First-principles data

[r²SCAN+rVV10] HgGa2Se2 (P-6m2): E_form = -0.50 eV per atom